r2SCAN predicts that the (110) surface of PuIn3 (Pm-3m) (ending in PuIn over 2 In) has a work function φ of 3.25 eV.

HSE06 predicts that nitrogen substituting for oxygen (NO) in tetragonal rutile SnO2 (remark: N_O(+4) may not be converged; the host may rearrange around N_O(+4)) has a metastable transition level (+4/+3) above Ev of 1.03 eV and a metastable transition level (+4/+3) below Ec of 1.81 eV.

r2SCAN predicts that a random alloy of Ca4Ir0.25Pd0.75O6 (R-3c) has an average iridium–oxygen nearest-neighbour (NN) separation of 2.03 angstrom and an average palladium–oxygen nearest-neighbour (NN) separation of 2.02 angstrom.

r2SCAN+rVV10 with HSE06 band edges predicts that hydrogen at an interstitial site (H_i) in BaCu2GeSe4 (P3_121) (at the defect's most favorable μ limit) (remark: further charges may be stable) has a formation energy E_f of the defect with charge +1 for a Fermi level at the top of the valence band of 1.09 eV, a formation energy E_f of the defect with charge 0 for a Fermi level at the top of the valence band of 1.77 eV and a formation energy E_f of the defect with charge -1 for a Fermi level at the top of the valence band of 2.39 eV.